Compound	Space group	Case	Theory	Remark	Result	observed
Hf3Si3P8	Imm2	neutral P vacancy (site 2 of 4), 28-atom cell, from the pure elements	DFT (r2SCAN)	doubtful: it includes the strain energy of another functional's geometry	defect formation energy 2.0 eV	-
RuCoSi2	-	(001) film, about 9 Å thick, with Ir for the outermost Ru	DFT (PBEsol)	-	density of states within about 0.2 eV of the Fermi level 0.578 states/eV per atom	-
InBiPCl	R3m	2D sheet, thickness 1 layer	PBE+D3(BJ)	doubtful	work function 5.2 eV	-
CoAgAl	P3m1	(11-20) face, film thickness 7.0 Å	DFT (PBEsol)	-	work function 4.1 eV	-
Cd4Te3S	Pm-3m	-	DFT (PBEsol)	doubtful: the cell and its end members may not have kept one structure	energy of mixing from CdTe and CdS in the Fm-3m structure 62.34 meV/atom	-
In4As3Sb	Cm	neutral vacant In site (site 5 of 6), pure-element reservoirs, 32-atom supercell	PET-OMat-S (machine-learned potential)	-	defect formation energy 2.5 eV	-
MgZnO2	R-3m	(11-20) surface, 9.1 Å film	DFT (LDA)	doubtful: it includes the strain energy of another functional's geometry	surface energy 2.0 J/m2	-
Zn3InAlO6	R3m	neutral vacant O site (site 6 of 6), pure-element reservoirs, 33-atom supercell	DFT (PBE)	doubtful: it includes the strain energy of another functional's geometry	defect formation energy 3.9 eV	-
MnNiZn2	P4/mmm	(110) face, film thickness 3.7 Å	DFT (LDA)	-	mean distance to the nearest neighbour 2.422 Å; distance between the film's outermost nuclei 2.103 Å; shortest distance between two atoms 2.400 Å	-
Pd	-	(110) face, film thickness 16.4 Å	MEAM (force field)	-	surface energy 1.7 J/m2	Pd (fcc, Fm-3m): mean surface energy 2.1 J/m²
InGaP2	P3m1	neutral vacant In site, pure-element reservoirs, 36-atom supercell	optB88-vdW	-	defect formation energy 3.5 eV	-
TiVSi4	P2/c	-	rev-vdW-DF2	-	density of states within about 0.4 eV of the Fermi level 0.373 states/eV per atom	-
auricupride (AuCu3)	-	(111) face, film thickness 8.6 Å	SCAN	-	work function 5.0 eV	-
Mg2AlInP2O10	P21	-	RPBE	-	calculated band gap 4.0 eV	-
MgO	-	(001) face, film thickness 10.4 Å	DFT (PBEsol)	-	ionization energy 5.2 eV	MgO (Fm-3m): ionisation energy 9.1 eV (UPS)
HfZrNb2W2	Pmma	-	LAK	doubtful	density of states within about 0.4 eV of the Fermi level 0.812 states/eV per atom	-